r2SCAN+rVV10 run on rhombohedral KFe(CO)₃(CN)₃ (R3̄, rhombohedral) finished: highest phonon frequency ω_max = 2231 cm⁻¹, arithmetic mean of the phonon frequencies = 565 cm⁻¹, ΘD from the first moment of the phonon DOS = 1084 K, maximum phonon gap = 1390 cm⁻¹, zero-point energy (ZPE) = 105.0 meV/atom, gravimetric heat capacity at constant volume (298 K) = 0.941 J/g·K
r2SCAN run on rhombohedral SrMg(CO₃)₂ (R3̄, rhombohedral) finished: highest phonon frequency ω_max = 1579 cm⁻¹, highest longitudinal-optic mode frequency at the Brillouin zone centre = 1579 cm⁻¹, arithmetic mean of the phonon frequencies = 556 cm⁻¹, ΘD from the first moment of the phonon DOS = 1066 K, maximum phonon gap = 315 cm⁻¹, zero-point energy (ZPE) = 103.3 meV/atom
r2SCAN run on orthorhombic SrGaO(BO₃) (Pccn, orthorhombic) finished: highest phonon frequency ω_max = 1372 cm⁻¹, arithmetic mean of the phonon frequencies = 459 cm⁻¹, ΘD from the first moment of the phonon DOS = 880 K, maximum phonon gap = 238 cm⁻¹, zero-point energy (ZPE) = 85.3 meV/atom, gravimetric heat capacity at constant volume (298 K) = 0.514 J/g·K
r2SCAN run on monoclinic Ca₂MgRuO₆ (P2₁/c, monoclinic) (remark: may be too low, without LO-TO splitting) finished: highest phonon frequency ω_max = 745 cm⁻¹
r2SCAN+rVV10 run on triclinic Ag₃(CO₃)₂ (P1̄, triclinic) (remark: may be too low, without LO-TO splitting) finished: highest phonon frequency ω_max = 1505 cm⁻¹
r2SCAN run on monoclinic Bi₃In₅S₁₂ (C2/m, monoclinic) finished: highest phonon frequency ω_max = 339 cm⁻¹, highest longitudinal-optic mode frequency at the Brillouin zone centre = 339 cm⁻¹, arithmetic mean of the phonon frequencies = 174 cm⁻¹, ΘD from the first moment of the phonon DOS = 334 K, maximum phonon gap = 0 cm⁻¹, zero-point energy (ZPE) = 32.3 meV/atom
r2SCAN run on Hf5Si4 (P41212) finished: highest phonon frequency ω_max = 414 cm⁻¹, arithmetic mean of the phonon frequencies = 214 cm⁻¹, ΘD from the first moment of the phonon DOS = 410 K, maximum phonon gap = 65 cm⁻¹, zero-point energy (ZPE) = 39.8 meV/atom, gravimetric heat capacity at constant volume (298 K) = 0.201 J/g·K
r2SCAN run on monoclinic Ga₂AlCrS₆ (C2/c, monoclinic) finished: highest phonon frequency ω_max = 431 cm⁻¹, highest longitudinal-optic mode frequency at the Brillouin zone centre = 431 cm⁻¹, arithmetic mean of the phonon frequencies = 247 cm⁻¹, ΘD from the first moment of the phonon DOS = 473 K, maximum phonon gap = 0 cm⁻¹, zero-point energy (ZPE) = 45.9 meV/atom
r2SCAN run on monoclinic PdP₂O₇ (P2₁/c, monoclinic) finished: highest phonon frequency ω_max = 1173 cm⁻¹, arithmetic mean of the phonon frequencies = 523 cm⁻¹, ΘD from the first moment of the phonon DOS = 1004 K, maximum phonon gap = 151 cm⁻¹, zero-point energy (ZPE) = 97.3 meV/atom, gravimetric heat capacity at constant volume (298 K) = 0.553 J/g·K
r2SCAN+rVV10 run on cubic ordered Hg₀.₇₅Cd₀.₂₅Te (P4̄3m, cubic) (remark: may be too low, without LO-TO splitting) finished: highest phonon frequency ω_max = 156 cm⁻¹
r2SCAN run on triclinic Gd₃BiO₇ (P1̄, triclinic) finished: highest phonon frequency ω_max = 667 cm⁻¹, arithmetic mean of the phonon frequencies = 300 cm⁻¹, ΘD from the first moment of the phonon DOS = 575 K, maximum phonon gap = 0 cm⁻¹, zero-point energy (ZPE) = 55.8 meV/atom, gravimetric heat capacity at constant volume (298 K) = 0.283 J/g·K
r2SCAN+rVV10 run on wurtzite MgSe (P6₃mc, hexagonal) finished: highest phonon frequency ω_max = 347 cm⁻¹, highest longitudinal-optic mode frequency at the Brillouin zone centre = 347 cm⁻¹, arithmetic mean of the phonon frequencies = 192 cm⁻¹, ΘD from the first moment of the phonon DOS = 369 K, maximum phonon gap = 95 cm⁻¹, zero-point energy (ZPE) = 35.8 meV/atom
r2SCAN run on Ca2Mg5Si8O22F2 (C2/m) finished: highest phonon frequency ω_max = 1177 cm⁻¹, highest longitudinal-optic mode frequency at the Brillouin zone centre = 1177 cm⁻¹, arithmetic mean of the phonon frequencies = 490 cm⁻¹, ΘD from the first moment of the phonon DOS = 940 K, maximum phonon gap = 89 cm⁻¹, zero-point energy (ZPE) = 91.2 meV/atom
r2SCAN+rVV10 run on Ba5P9 (Fdd2) finished: highest phonon frequency ω_max = 472 cm⁻¹, arithmetic mean of the phonon frequencies = 181 cm⁻¹, ΘD from the first moment of the phonon DOS = 347 K, maximum phonon gap = 121 cm⁻¹, zero-point energy (ZPE) = 33.7 meV/atom, gravimetric heat capacity at constant volume (298 K) = 0.331 J/g·K
r2SCAN+rVV10 run on orthorhombic Sr₂ZnAsP (Cmc2₁, orthorhombic) finished: highest phonon frequency ω_max = 296 cm⁻¹, highest longitudinal-optic mode frequency at the Brillouin zone centre = 296 cm⁻¹, arithmetic mean of the phonon frequencies = 149 cm⁻¹, ΘD from the first moment of the phonon DOS = 285 K, maximum phonon gap = 39 cm⁻¹, zero-point energy (ZPE) = 27.6 meV/atom
r2SCAN+rVV10 run on tetragonal Ra₃TiS₅ (I4/mcm, tetragonal) finished: highest phonon frequency ω_max = 490 cm⁻¹, highest longitudinal-optic mode frequency at the Brillouin zone centre = 490 cm⁻¹, arithmetic mean of the phonon frequencies = 164 cm⁻¹, ΘD from the first moment of the phonon DOS = 315 K, maximum phonon gap = 181 cm⁻¹, zero-point energy (ZPE) = 30.6 meV/atom
r2SCAN run on orthorhombic Na₂Cu(OH)₄ (Pna2₁, orthorhombic) finished: highest phonon frequency ω_max = 3786 cm⁻¹, highest longitudinal-optic mode frequency at the Brillouin zone centre = 3786 cm⁻¹, arithmetic mean of the phonon frequencies = 793 cm⁻¹, ΘD from the first moment of the phonon DOS = 1520 K, maximum phonon gap = 2572 cm⁻¹, zero-point energy (ZPE) = 147.4 meV/atom
r2SCAN run on tetragonal GdCuOSe (P4/nmm, tetragonal) finished: highest phonon frequency ω_max = 578 cm⁻¹, highest longitudinal-optic mode frequency at the Brillouin zone centre = 550 cm⁻¹, arithmetic mean of the phonon frequencies = 195 cm⁻¹, ΘD from the first moment of the phonon DOS = 374 K, maximum phonon gap = 119 cm⁻¹, zero-point energy (ZPE) = 36.3 meV/atom
r2SCAN run on rhombohedral Sr₂Hf₇O₁₆ (R3̄, rhombohedral) finished: highest phonon frequency ω_max = 789 cm⁻¹, arithmetic mean of the phonon frequencies = 345 cm⁻¹, ΘD from the first moment of the phonon DOS = 662 K, maximum phonon gap = 40 cm⁻¹, zero-point energy (ZPE) = 64.2 meV/atom, gravimetric heat capacity at constant volume (298 K) = 0.288 J/g·K
r2SCAN+rVV10 run on triclinic C₃H₄LiN₇O (P1̄, triclinic) finished: highest phonon frequency ω_max = 3253 cm⁻¹, highest longitudinal-optic mode frequency at the Brillouin zone centre = 3253 cm⁻¹, arithmetic mean of the phonon frequencies = 961 cm⁻¹, ΘD from the first moment of the phonon DOS = 1844 K, maximum phonon gap = 1382 cm⁻¹, zero-point energy (ZPE) = 178.7 meV/atom
r2SCAN+rVV10 run on Tl2HgGeTe4 (I-42m) (remark: may be too low, without LO-TO splitting) finished: highest phonon frequency ω_max = 220 cm⁻¹
r2SCAN+rVV10 run on monoclinic Bi₂Se₃ (P2₁/m, monoclinic) finished: highest phonon frequency ω_max = 187 cm⁻¹, highest longitudinal-optic mode frequency at the Brillouin zone centre = 187 cm⁻¹, arithmetic mean of the phonon frequencies = 100 cm⁻¹, ΘD from the first moment of the phonon DOS = 192 K, maximum phonon gap = 0 cm⁻¹, zero-point energy (ZPE) = 18.6 meV/atom [experimental value: Bi2Se3 (R-3m): Debye temperature 182 K]
r2SCAN run on tetragonal VPt (P4/mmm, tetragonal) finished: highest phonon frequency ω_max = 308 cm⁻¹, arithmetic mean of the phonon frequencies = 173 cm⁻¹, ΘD from the first moment of the phonon DOS = 331 K, maximum phonon gap = 0 cm⁻¹, zero-point energy (ZPE) = 32.1 meV/atom, gravimetric heat capacity at constant volume (298 K) = 0.190 J/g·K
r2SCAN run on orthorhombic Cs₂LiVO₄ (Cmc2₁, orthorhombic) finished: highest phonon frequency ω_max = 887 cm⁻¹, highest longitudinal-optic mode frequency at the Brillouin zone centre = 887 cm⁻¹, arithmetic mean of the phonon frequencies = 317 cm⁻¹, ΘD from the first moment of the phonon DOS = 608 K, maximum phonon gap = 273 cm⁻¹, zero-point energy (ZPE) = 59.0 meV/atom
r2SCAN+U run on InTiF6 (P-1) finished: highest phonon frequency ω_max = 659 cm⁻¹, highest longitudinal-optic mode frequency at the Brillouin zone centre = 659 cm⁻¹, arithmetic mean of the phonon frequencies = 273 cm⁻¹, ΘD from the first moment of the phonon DOS = 523 K, maximum phonon gap = 30 cm⁻¹, zero-point energy (ZPE) = 50.7 meV/atom
r2SCAN+rVV10 run on monoclinic Cs₂UO₂Br₄ (P2₁/c, monoclinic) finished: highest phonon frequency ω_max = 932 cm⁻¹, highest longitudinal-optic mode frequency at the Brillouin zone centre = 932 cm⁻¹, arithmetic mean of the phonon frequencies = 158 cm⁻¹, ΘD from the first moment of the phonon DOS = 303 K, maximum phonon gap = 569 cm⁻¹, zero-point energy (ZPE) = 29.3 meV/atom
r2SCAN+rVV10 run on monoclinic SnH₅C₂PO₃ (Cc, monoclinic) finished: highest phonon frequency ω_max = 3101 cm⁻¹, arithmetic mean of the phonon frequencies = 984 cm⁻¹, ΘD from the first moment of the phonon DOS = 1887 K, maximum phonon gap = 1500 cm⁻¹, zero-point energy (ZPE) = 182.9 meV/atom, gravimetric heat capacity at constant volume (298 K) = 0.619 J/g·K
r2SCAN+U run on triclinic ZnNiP₂O₇ (P1̄, triclinic) finished: highest phonon frequency ω_max = 1263 cm⁻¹, highest longitudinal-optic mode frequency at the Brillouin zone centre = 1254 cm⁻¹, arithmetic mean of the phonon frequencies = 491 cm⁻¹, ΘD from the first moment of the phonon DOS = 942 K, maximum phonon gap = 165 cm⁻¹, zero-point energy (ZPE) = 91.3 meV/atom
r2SCAN+U run on tetragonal BaCo₂V₂O₈ (I4₁/acd, tetragonal) finished: highest phonon frequency ω_max = 914 cm⁻¹, arithmetic mean of the phonon frequencies = 366 cm⁻¹, ΘD from the first moment of the phonon DOS = 702 K, maximum phonon gap = 274 cm⁻¹, zero-point energy (ZPE) = 68.0 meV/atom, gravimetric heat capacity at constant volume (298 K) = 0.507 J/g·K
r2SCAN+rVV10 run on BeSnSb2 (I-42d) finished: highest phonon frequency ω_max = 495 cm⁻¹, highest longitudinal-optic mode frequency at the Brillouin zone centre = 495 cm⁻¹, arithmetic mean of the phonon frequencies = 204 cm⁻¹, ΘD from the first moment of the phonon DOS = 392 K, maximum phonon gap = 231 cm⁻¹, zero-point energy (ZPE) = 38.0 meV/atom
r2SCAN+rVV10 run on Mg(BF4)2 (C2/m) finished: highest phonon frequency ω_max = 1319 cm⁻¹, highest longitudinal-optic mode frequency at the Brillouin zone centre = 1318 cm⁻¹, arithmetic mean of the phonon frequencies = 460 cm⁻¹, ΘD from the first moment of the phonon DOS = 883 K, maximum phonon gap = 213 cm⁻¹, zero-point energy (ZPE) = 85.6 meV/atom
r2SCAN run on Cu2O(SeO3) (P213) finished: highest phonon frequency ω_max = 800 cm⁻¹, highest longitudinal-optic mode frequency at the Brillouin zone centre = 800 cm⁻¹, arithmetic mean of the phonon frequencies = 339 cm⁻¹, ΘD from the first moment of the phonon DOS = 651 K, maximum phonon gap = 96 cm⁻¹, zero-point energy (ZPE) = 63.1 meV/atom